Simulation summary

MgHfPt₂Bi₂ (110) surface [#122], slab thickness = 6.8 Å by hybrid DFT (HSE06) -> electronic DOS in a window of about ±0.2 eV centered on the Fermi energy 0.188 states/eV per atom
9R copper (10-11) surface, slab thickness = 10.8 Å by DFT (LDA) -> electronic DOS in a window of about ±0.2 eV centered on the Fermi energy 0.297 states/eV per atom
Hf₃TaS₂Se₆ [#10], free-standing 2D crystal, 2 layers thick by rVV10 -> energy of cleavage 0.44 J/m²
Zr3N4 [R-3m], (11-20) surface, 8.5 Å film by HISS (remark: doubtful: it includes the strain energy of another functional's geometry) -> γ_surf 2.32 J/m²
zinc silicate-V [#74], Co at the Zn position (Co_Zn) (site 2 of 3), 1 out of 8 by DFT (r2SCAN) -> a 5.752 Å, cell parameter along the b axis 11.51 Å, c-axis length 8.381 Å, mean distance between the dopant and its 6 nearest neighbours 2.104 Å, change in average atomic volume -0.132 %
CuAl₇ [#123], Au at the Cu position (Au_Cu), 1 out of 4 by DFT (PBEsol) (remark: doubtful) -> electronic DOS in a window of about ±0.4 eV centered on the Fermi energy 0.358 states/eV per atom
GdRhSi [#62] by SevenNet-l3i5 (machine-learned potential) (remark: without LO-TO splitting) -> maximum zone-center phonon frequency (no LO-TO splitting) 304 cm-1
AuGaTe₂ [#122], neutral vacancy on the Au sublattice (V_Au), supercell size: 32 atoms, reference: pure elements by BEEF-vdW (remark: doubtful: it includes the strain energy of another functional's geometry) -> formation energy -0.35 eV
Ruddlesden-Popper Ba₂ZrO₄ [#139], Ca at the Ba position (Ca_Ba), 1 out of 10 by hybrid DFT (HSE06) -> calculated largest energy gap near the Fermi level 4.661 eV, calculated gap between the highest occupied and lowest unoccupied levels 4.661 eV
MoSn₂ [#140] by DFT (r2SCAN) -> electronic DOS in a window of about ±0.4 eV centered on the Fermi energy 0.442 states/eV per atom
LaPtGe₃ [#10] by PET-MAD-S 1.6 (machine-learned potential) (remark: without LO-TO splitting) -> maximum zone-center phonon frequency (no LO-TO splitting) 253 cm-1
CaMo₂O₆ [#12] by DFT (r2SCAN) -> magnetic moment per atom 0.22 μ_B/atom
GeSc₂Te₄ [#119] by DFT (r2SCAN) -> a 5.908 Å, c-axis length 11.72 Å, crystallographic density Dx 5.464 g/cm^3, mean nearest-neighbour (NN) spacing 2.909 Å, average distance between Ge and its 6 nearest neighbours 2.960 Å
κ-Zr₉Mo₄O₃, Hf at the Zr position (Hf_Zr) (14-fold site), 1 out of 18 by hybrid DFT (HSE06) -> electronic DOS in a window of about ±0.4 eV centered on the Fermi energy 0.470 states/eV per atom
MnCuZn₂ [#47] by DFT (PBEsol) (remark: doubtful: the cells may differ in a second way, such as a distortion that only some of them made, so their differences needn't come from the stated change) -> electronic DOS in a window of about ±0.4 eV centered on the Fermi energy 0.505 states/eV per atom, spin polarization near the Fermi level -22.77 %, maximum atom-resolved spin moment 2.660 μ_B
Zr₃FeAl₃Si₂ (10-10) surface [#189], slab thickness = 11.4 Å by DFT (r2SCAN) -> mean nearest-neighbour (NN) spacing 2.545 Å, vertical distance between the film's topmost and bottommost nuclei 9.937 Å, minimum interatomic distance 2.475 Å